Simulation summary

Task: estimate the DFT (r2SCAN) result for CeCuOSe (No. 129).
Answer: hole mass (in the ab plane) 10 m_e and hole mass (along c) 15 m_e

Task: estimate the DFT (r2SCAN) result for Li₄InOsO₆ (No. 5).
Answer: hole mass (along b) 3.5 m_e, hole mass (at 19° from a) 7.8 m_e and hole mass (at 19° from the normal to the ab plane) 17 m_e

Q: What does r2SCAN+rVV10 give for CsLa₂AgS₄ (No. 63)?
A: The hole mass (along a) is 1.0 m_e, the hole mass (along c) is 3.1 m_e and the hole mass (along b) is 5.4 m_e.

Task: estimate the DFT (r2SCAN) result for K₂La(NO₃)₅·2H₂O (No. 43).
Answer: hole mass (along b) 42 m_e, hole mass (along c) 44 m_e and hole mass (along a) 49 m_e

Task: estimate the r2SCAN+rVV10 result for Na₅NpTe₄ (No. 71).
Answer: hole mass (along a) 1.9 m_e, hole mass (along b) 6.4 m_e and hole mass (along c) 6.8 m_e

Q: What does r2SCAN+rVV10 give for Cs₂AgPdBr₅ (No. 123)?
A: The hole mass (in the ab plane) is 0.33 m_e and the hole mass (along c) is 0.69 m_e.

Q: What does r2SCAN+rVV10 give for LiInCl4 (C2/m)?
A: The hole mass (along a) is 1.2 m_e, the hole mass (along b) is 9.4 m_e and the hole mass (normal to the ab plane) is 25 m_e.

Q: What does r2SCAN+rVV10 give for K₂Cr₂UTe₆ (No. 12)?
A: The hole mass (along b) is 0.48 m_e and the hole mass (along a) is 3.8 m_e.

Q: What does r2SCAN+U give for Li₄PbNiO₆ (No. 5)?
A: The hole mass (at 3° from c) is 1.9 m_e, the hole mass (along b) is 2.3 m_e and the hole mass (at 3° from the normal to the bc plane) is 3.9 m_e.

Q: What does DFT (r2SCAN) give for Sc₃AlO₆ (No. 36)?
A: The hole mass (along c) is 1.1 m_e, the hole mass (along a) is 5.5 m_e and the hole mass (along b) is 9.6 m_e.

Task: estimate the r2SCAN+rVV10 result for NaTe₃ (No. 165).
Answer: hole mass (in the ab plane) 0.86 m_e and hole mass (along c) 0.63 m_e

Q: What does r2SCAN+rVV10 give for C₂₀H₂₆MnN₄O₁₂S₂ (No. 2)?
A: The hole mass (at 3° from [01−1]) is 25 m_e.

Task: estimate the r2SCAN+rVV10 result for C₁₁H₁₄O₅ (No. 4).
Answer: hole mass (along b) 5.1 m_e and hole mass (normal to the ab plane) 36 m_e

Q: What does r2SCAN+U give for La2NiSnO6 (P21/c)?
A: The hole mass (at 3° from the normal to the ab plane) is 1.1 m_e, the hole mass (along b) is 1.6 m_e and the hole mass (at 3° from a) is 1.7 m_e.

Task: estimate the DFT (r2SCAN) result for RbCr₃Se₃ (No. 176).
Answer: hole mass (in the ab plane) 36 m_e and hole mass (along c) 2.4 m_e

Q: What does DFT (r2SCAN) give for RbMgBe3F9 (P-6c2)?
A: The hole mass (in the ab plane) is 26 m_e and the hole mass (along c) is 2.5 m_e.